DFT results

compound  space group  functional  E_f [eV per atom]
In2GaAlS6  #146  PET-OMat-S (machine-learned potential)  -0.6